Calculated properties

Calculations on Ru2B3 (P63/mmc, hexagonal) with revTPSS yield a density of states N(E) averaged over approximately E_F ± 0.4 eV of 0.209 states/eV per atom. With HSE06, we obtain for Sr8In2P (P-1, triclinic) a density of states N(E) averaged over approximately E_F ± 0.4 eV of 0.658 states/eV per atom. With HSE06, we obtain for a neutral Pt vacancy (VPt) (12-fold site) in CaPt3P (C2/m, monoclinic) (supercell of 30 atoms) a density of states N(E) averaged over approximately E_F ± 0.4 eV of 0.289 states/eV per atom. With r2SCAN, we obtain for a neutral Zr vacancy (VZr) in Zr3Ni4Si2 (P31m, trigonal) (supercell of 27 atoms) a density of states N(E) averaged over approximately E_F ± 0.4 eV of 0.747 states/eV per atom. With HSE06, we obtain for In substituting for Pd in TiPd2 (I4/mmm) (1 in 18) a density of states N(E) averaged over approximately E_F ± 0.4 eV of 0.369 states/eV per atom. Calculations on a neutral Cu vacancy (VCu) (site 4 of 4) in AgCu8In3 (P3m1, trigonal) (supercell of 36 atoms) with r2SCAN yield a density of states N(E) averaged over approximately E_F ± 0.4 eV of 0.319 states/eV per atom. With HSE06, we obtain for substitutional Cu on the Ni site (CuNi) in Mg2Ni3As (R-3m, rhombohedral) (1 of 12 replaced) a density of states N(E) averaged over approximately E_F ± 0.4 eV of 0.372 states/eV per atom. Calculations on a neutral Mg vacancy (site 3 of 4) in Mg4Ni5Sn6 (Cm) (45-atom cell) with r2SCAN yield a density of states N(E) averaged over approximately E_F ± 0.4 eV of 0.474 states/eV per atom. Calculations on Zr8N7 (C2/m, monoclinic) with r2SCAN yield a density of states N(E) averaged over approximately E_F ± 0.4 eV of 0.316 states/eV per atom. With PBEsol, we obtain for substitutional Ga on the Ge site (GaGe) in HfGeS (P4/nmm, tetragonal) (1 of 8 replaced) a density of states N(E) averaged over approximately E_F ± 0.4 eV of 0.168 states/eV per atom. With PBEsol, we obtain for substitutional As on the Sn site (AsSn) in CaYSn2 (P4/mmm, tetragonal) (1 of 16 replaced) a density of states N(E) averaged over approximately E_F ± 0.4 eV of 0.601 states/eV per atom. Calculations on a neutral Ta-on-Pt antisite defect (TaPt) in TaPt (P4/nmm, tetragonal) (supercell of 32 atoms) with r²SCAN+SOC yield a density of states N(E) averaged over approximately E_F ± 0.4 eV of 0.568 states/eV per atom.